Calculated properties

With r2SCAN with half a core hole, we obtain for an O atom (neighbours Zn at 1.92 Å (which has 4 O), Zn at 1.95 Å (4 O), In at 2.16 Å (5 O), In at 2.60 Å (5 O)) in amorphous InGaZnO4 (cooled at 270 K/ps) (defect-free, quenched sample 4, rearranged to a lower form, 1 eV broadening, energy scale calibrated to ZnO's measured peak) (remark: such values missed their lab check; a learned potential made the glass) an O K-edge XANES onset energy at σ = 0.25 Mb of 531.28 eV, a center of gravity of the O K-edge absorption from 528 to 548 eV of 538.64 eV, an E_peak (O K-edge XAS, peak 1 of 3) of 533.5 eV, an O K-edge XAS peak position (peak 2 of 3) of 537.2 eV and an energy of the 3rd of 3 peaks in the O K-edge XAS spectrum of 545.1 eV.